Q: What does DFT-r2SCAN give for the (121) surface of CaTcO3 (Pnma)?
A: The adsorption energy of whole H2 in r2SCAN is -0.29 eV.

Q: What does r2SCAN+rVV10 give for CaAs$_{2}$O$_{6}$ (P$\bar{3}$1m, No. 162)?
A: The electrons' distance to the next band at their edge is 1.70 eV, the holes' least distance to the next band, among the states near their edge is 0.02 eV, the hole mass in the lightest direction is 3.51 mₑ, the hole mass in the heaviest direction is 8.13 mₑ, the distance from the holes' edge to the other spin's is 0.00 eV and the holes' distance to the next band at their edge is 0.22 eV.

Task: estimate the DFT-r2SCAN result for Pt$_{4}$Ni$_{3}$ (R3, No. 146).
Answer: shear modulus 67 GPa and Young's modulus 182 GPa

Task: estimate the a search for surface states (r2SCAN) result for YSr$_{2}$SbO$_{6}$ (P2$_{1}$/c, No. 14) (remark: may differ on a face or cut of like energy).
Answer: calculated reach of empty surface states into the gap 1.46 eV, calculated reach of filled surface states into the gap 0.61 eV and calculated part of the gap that surface states fill 2.07 eV

Task: estimate the DFT-r2SCAN result for ordered HgSe$_{0.25}$S$_{0.75}$ (C2, No. 5).
Answer: volume 26.1 Å³/atom

Task: estimate the G0W0@r2SCAN result for DySeF (P4/nmm, No. 129) (start: r²SCAN) (remark: 4f levels left out).
Answer: least direct gap by G0W0 from r2SCAN 2.29 eV and excess of the least direct gap over the band gap by G0W0 from r2SCAN 0.00 eV

Q: What does DFT-r2SCAN give for Ir$_{11}$Sc$_{20}$ (Amm2, No. 38) (without spin polarization)?
A: The density is 8.20 g/cm³, the cohesive energy is 5.96 eV/atom and the states at Fermi level is 0.754 per eV per atom.

Task: estimate the PBE0 result for Ta$_{3}$CoLu$_{12}$O$_{28}$ (C2, No. 5) (remark: the magnetic order is undecided).
Answer: largest atomic moment 0.79 μB and magnetisation 0.04 T

Q: What does the study of adsorption in HSE06+D4 (starting from r2SCAN's structures) give for the (110) surface of Cu3TaTe4 (P-43m)?
A: The adsorption energy of CO by HSE06+D4 is -1.33 eV.

Task: estimate the DFT-r2SCAN result for Al$_{4}$Ni$_{15}$Ti (P4/mmm, No. 123).
Answer: density 7.79 g/cm³, energy above competing phases 0 meV/atom, cohesive energy 4.88 eV/atom and states at Fermi level 0.57 per eV per atom

Task: estimate the r2SCAN, quasi-harmonic to first order result for Cr2AlC MAX phase (P63/mmc).
Answer: mean linear thermal expansion at 300 K by r2SCAN 9.3 10⁻⁶/K, mean linear thermal expansion from 300 to 1000 K by r2SCAN 11.1 10⁻⁶/K, mean Grüneisen parameter at 300 K by r2SCAN 1.51 and thermal pressure coefficient at 300 K by r2SCAN 4.36 MPa/K
As measured, it has a linear thermal expansion coefficient of 12.8 10⁻⁶/K (211 MAX phase, polycrystal, dilatometry).

Task: estimate the DFT-r2SCAN result for zirconium digermanide (Cmcm, No. 63).
Answer: formation energy -0.63 eV/atom

Task: estimate the r2SCANh result for ordered In$_{0.25}$Al$_{1.75}$Te$_{4}$O$_{11}$ (P1, No. 1).
Answer: magnetic moment 0.00 μB/atom

Q: What does DFT-r2SCAN give for a (120)-oriented surface of Cs$_{5}$AsS$_{4}$Cl$_{2}$ (Amm2, No. 38) (remark: perhaps lowered by a distortion)?
A: The surface energy is 0.19 J/m2.

Task: estimate the DFT-r2SCAN result for Os$_{11}$Co$_{5}$ (P4/mmm, No. 123).
Answer: bulk modulus 363 GPa

Task: estimate the DFT-r2SCAN result for Ni$_{5}$SrP$_{2}$ (Immm, No. 71) (remark: the magnetic order is undecided).
Answer: magnetic moment 0.06 μB/atom

Q: What does DFT-r2SCAN give for CuNiFeGe$_{2}$ (P3m1, No. 156) (remark: the magnetic order is undecided)?
A: The magnetic moment is 0.00 μB/atom.

Q: What does DFT-r2SCAN give for IrY$_{2}$Ge (Amm2, No. 38)?
A: The formation energy is -0.94 eV/atom.

Task: estimate the DD-RSH-CAM, as a correction to r2SCAN+rVV10 result for a (110)-oriented surface of chalcopyrite copper thiogallate.
Answer: ionisation energy by DD-RSH-CAM 6.49 eV and electron affinity by DD-RSH-CAM 3.52 eV

Q: What does PBE0 give for Zr$_{15}$CeO$_{32}$ (P1, No. 1)?
A: The density is 5.89 g/cm³ and the energy above competing phases is 14 meV/atom.

Q: What does DFT-r2SCAN give for ordered W$_{0.8}$Mo$_{0.2}$ (I4/m, No. 87)?
A: The density is 17.41 g/cm³, the energy above competing phases is 3 meV/atom, the cohesive energy is 7.50 eV/atom and the states at Fermi level is 0.41 per eV per atom.

Task: estimate the r2SCAN+D4 result for Ta4TeSe (P4mm).
Answer: magnetic moment 0.00 μB/atom

Task: estimate the the study of a defect (r2SCAN+rVV10, against HSE06's band edges, with one trapped carrier's self-interaction removed) result for Cd-site Na in ordered Mg$_{0.25}$Cd$_{0.75}$Te (P$\bar{4}$3m, No. 215).
Answer: defect's formation energy in mid-gap, under the growth that favours it 0.55 eV

Task: estimate the DFT-HSE06 result for TlAgV2O6 (C2/c) (remark: without LO-TO splitting).
Answer: highest zone-center phonon 990 cm-1